gas-phase reaction SbH2(NEtMe) → SbH + HNEtMe by transition-state theory on PBE0-D3(BJ) (remark: not checked against measurements; the products need a change of spin) → log10 of the high-pressure rate constant in s⁻¹ (200 °C) -4.3, log10 of the high-pressure rate constant in s⁻¹ (300 °C) -1.2, log10 of the high-pressure rate constant in s⁻¹ (400 °C) 1.0
dissociation of adsorbed C2H4 into adsorbed CH2CH and H on Mo(110) by rev-vdW-DF2 (remark: not checked against measurements) → reaction energy (each species adsorbed separately) -0.47 eV
a-Al2O3 with an OH site density of 7.2 sites/nm², reaction Mo(CO)6 → Mo(CO)5* + CO at a full inhibitor layer of benzotriazole (bound by benzotriazole + OH* → C6H4N3* + H2O; 3.6 per nm²), less one molecule per cell,, in-plane cell area 1.11 nm² by rev-vdW-DF2//r²SCAN+rVV10 (remark: not checked against measurements; one patch of a glass that a learned potential made; the slab has a lower form) → transition-state energy (relative to the separated reactants) 0.93 eV, activation barrier (from the adsorbed state) 1.57 eV, reaction energy (from the separated reactants to the adsorbed products) 0.96 eV, reaction energy (from the separated reactants to the separated products) 0.88 eV
low-density a-InGaZnO4 model with ρ = 5.24 g·cm⁻³, mean spectrum of 8 random O atoms, no defects, quench #2, broadening = 1 eV, energy calibrated to expt. ZnO peak by r²SCAN with half a core hole (remark: such values missed their lab check; a learned potential made the glass) → onset of the O K-edge absorption (where the cross-section reaches 0.25 Mb) 532.21 eV, centroid of the O K-edge absorption (over 528 to 548 eV) 538.86 eV, peak energy of the O K-edge absorption (the only peak) 535.2 eV
amorphous In-Ga-Zn-O (In:Ga:Zn = 2:1:1), O atom (bonded to 1 In, 1 Ga and 1 Zn; to 2 In, 1 Ga and 1 Zn without the defect; 2.66 Å from the defect) at an O vacancy (charge 0; the missing O was bonded to 1 In, 1 Ga and 1 Zn; nearest metals Ga at 1.4 Å, In at 1.8 Å, Zn at 2.0 Å, In at 3.6 Å and In at 3.8 Å) by DFT-r2SCAN (remark: not checked against measurements; a learned potential made the glass; with the core hole its sign may differ) → initial-state O 1s binding-energy shift (relative to its element's mean in the defect-free film) 0.03 eV, initial-state O 1s binding-energy shift (relative to the same atom without the defect) 0.31 eV
grain boundary diffusion of Zn along the Σ7 (321)[-111] symmetric tilt boundary in fcc Al by DFT-PBEsol (remark: the same calculation in r2SCAN missed its lab check) → energy of the substitutional Zn above the most stable state of Zn there 0.00 eV, energy of the pair of substitutional Zn and a vacancy on Al sites above the most stable state of Zn there 0.35 eV, energy of the Zn interstitial or interstitialcy above the most stable state of Zn there 0.25 eV
amorphous In-Ga-Zn-O (In:Ga:Zn = 4:2:3), Zn atom (bonded to 4 O; 3.79 Å from the defect) at interstitial H (charge +1; as a hydroxyl; nearest metals Zn at 2.4 Å, Zn at 2.5 Å, Zn at 2.6 Å, In at 2.8 Å and In at 3.6 Å) by LAK on r²SCAN geometries (remark: such values missed their lab check; a learned potential made the glass; includes a lasting rearrangement of the glass) → quadrupole coupling C_Q of ⁶⁷Zn 20.5 MHz
monoclinic (P21/c) Hf0.75Zr0.25O2 with uncompensated vacancies on 4.69% of the O sites, stress-free, one quasi-random Hf24Zr8O61 cell by r²SCAN+rVV10 (remark: not checked against measurements) → energy relative to the polar Pca21 phase -30.9 meV per formula unit